rev-vdW-DF2//r2SCAN+rVV10 gives the reaction HI(g) → I(surface) + 1/2 H2(g) on initially bare Ge(100), with buckled dimers (p(2×2)), after adsorbing 9.4 I per nm² (1.28 nm² cell) (remark: r2SCAN+rVV10 missed its lab check on metals; a rebuilt layer, which a real surface needn't reach) a coverage-averaged reaction energy, 0 → this coverage of -1.04 eV.